DFT results

Formula & Space group & System & Method & Remark & Result \\
\hline
SrPdAuSi$_2$ (strontium palladium gold silicide) & F222, No. 22 & - & PBEsol+DMFT & - & highest long-lived on-site d-electron moment in the paramagnetic (PM) phase 0.013 μB; largest instantaneous d-electron local moment 0.677 μB; quasiparticle mass renormalization 1.006 \\
Mo$_2$WSi$_6$ (molybdenum tungsten silicide) & C222, No. 21 & - & PBEsol+DMFT & - & highest long-lived on-site d-electron moment in the paramagnetic (PM) phase 0.000 μB; largest instantaneous d-electron local moment 1.674 μB \\
TiZn intermetallic & Cmmm, No. 65 & - & PBEsol+DMFT & - & highest long-lived on-site d-electron moment in the paramagnetic (PM) phase 0.197 μB; largest instantaneous d-electron local moment 1.745 μB; quasiparticle mass renormalization 1.255 \\
VGaF$_6$ (vanadium gallium fluoride) & R-3, No. 148 & - & PBEsol+DMFT & - & highest long-lived on-site d-electron moment in the paramagnetic (PM) phase 1.968 μB; largest instantaneous d-electron local moment 2.082 μB \\
Ca2ZrTiN4 & P4mm & - & PBEsol+DMFT & - & highest long-lived on-site d-electron moment in the paramagnetic (PM) phase 0.046 μB; largest instantaneous d-electron local moment 1.354 μB \\
RuPtP (ruthenium platinum phosphide) & F-43m, No. 216 & - & PBEsol+DMFT & - & highest long-lived on-site d-electron moment in the paramagnetic (PM) phase 0.057 μB; largest instantaneous d-electron local moment 1.459 μB; quasiparticle mass renormalization 1.107 \\
Y$_2$CrN$_3$ (yttrium chromium nitride) & C2/m, No. 12 & - & PBEsol+DMFT & - & highest long-lived on-site d-electron moment in the paramagnetic (PM) phase 2.966 μB; largest instantaneous d-electron local moment 3.178 μB \\
La2Co3Ge & R-3m & - & PBEsol+DMFT & - & highest long-lived on-site d-electron moment in the paramagnetic (PM) phase 0.217 μB; largest instantaneous d-electron local moment 1.446 μB; quasiparticle mass renormalization 1.398 \\
zinc-blende CoN & - & - & PBEsol+DMFT & - & highest long-lived on-site d-electron moment in the paramagnetic (PM) phase 0.281 μB; largest instantaneous d-electron local moment 1.642 μB; quasiparticle mass renormalization 1.456 \\
TiSi$_5$C$_6$ & P3m1, No. 156 & - & PBEsol+DMFT & - & highest long-lived on-site d-electron moment in the paramagnetic (PM) phase 0.000 μB; largest instantaneous d-electron local moment 1.464 μB \\
Ti$_2$ZnAl intermetallic & P4/mmm, No. 123 & - & PBEsol+DMFT & - & highest long-lived on-site d-electron moment in the paramagnetic (PM) phase 0.358 μB; largest instantaneous d-electron local moment 1.714 μB; quasiparticle mass renormalization 1.398 \\
Ni$_2$CuIn$_3$ intermetallic & P-3m1, No. 164 & - & PBEsol+DMFT & - & highest long-lived on-site d-electron moment in the paramagnetic (PM) phase 0.041 μB; largest instantaneous d-electron local moment 0.918 μB; quasiparticle mass renormalization 1.165 \\
TiZn$_2$ intermetallic & P-3m1, No. 164 & - & PBEsol+DMFT & - & highest long-lived on-site d-electron moment in the paramagnetic (PM) phase 0.251 μB; largest instantaneous d-electron local moment 1.788 μB; quasiparticle mass renormalization 1.245 \\
PtNiAl2 & Fm-3m & - & PBEsol+DMFT & - & highest long-lived on-site d-electron moment in the paramagnetic (PM) phase 0.059 μB; largest instantaneous d-electron local moment 0.925 μB; quasiparticle mass renormalization 1.130 \\
Mo$_2$BGe & P6$_3$/mmc, No. 194 & - & PBEsol+DMFT & - & highest long-lived on-site d-electron moment in the paramagnetic (PM) phase 0.000 μB; largest instantaneous d-electron local moment 1.720 μB; quasiparticle mass renormalization 1.087 \\
CaNiAgSi$_2$ (calcium nickel silver silicide) & F222, No. 22 & - & PBEsol+DMFT & - & highest long-lived on-site d-electron moment in the paramagnetic (PM) phase 0.088 μB; largest instantaneous d-electron local moment 0.972 μB; quasiparticle mass renormalization 1.171 \\
1T-VSe$_2$ & P-3m1, No. 164 & +1.5% shear strain between [1-100] and [11-20] & PBEsol+DMFT & - & highest long-lived on-site d-electron moment in the paramagnetic (PM) phase 0.632 μB; largest instantaneous d-electron local moment 1.929 μB; quasiparticle mass renormalization 1.608 \\
NiGa2O4 & P-3m1 & - & PBEsol+DMFT & - & highest long-lived on-site d-electron moment in the paramagnetic (PM) phase 1.878 μB; largest instantaneous d-electron local moment 1.912 μB \\
Mn$_3$Mg$_3$Se$_4$Te$_2$ & P3m1, No. 156 & +3% biaxial strain in the (0001) plane & PBEsol+DMFT & not the ground state & highest long-lived on-site d-electron moment in the paramagnetic (PM) phase 4.849 μB; largest instantaneous d-electron local moment 4.864 μB \\
A15 IrV$_3$ & - & - & PBEsol+DMFT & - & highest long-lived on-site d-electron moment in the paramagnetic (PM) phase 0.149 μB; largest instantaneous d-electron local moment 1.850 μB; quasiparticle mass renormalization 1.232 \\
MnRb$_2$Cl$_4$Br$_2$ & I4/mmm, No. 139 & on the lattice of K2MnCl4Br2 & PBEsol+DMFT & - & highest long-lived on-site d-electron moment in the paramagnetic (PM) phase 3.290 μB; largest instantaneous d-electron local moment 3.499 μB \\
FeNbO$_4$ (iron niobium oxide) & F222, No. 22 & - & PBEsol+DMFT & - & highest long-lived on-site d-electron moment in the paramagnetic (PM) phase 4.688 μB; largest instantaneous d-electron local moment 4.718 μB \\
Pt2Pd & I4/mmm & - & PBEsol+DMFT & - & highest long-lived on-site d-electron moment in the paramagnetic (PM) phase 0.086 μB; largest instantaneous d-electron local moment 0.772 μB; quasiparticle mass renormalization 1.042 \\
FeSb2 & I4/mcm & - & PBEsol+DMFT & - & highest long-lived on-site d-electron moment in the paramagnetic (PM) phase 1.880 μB; largest instantaneous d-electron local moment 2.357 μB; quasiparticle mass renormalization 4.553 \\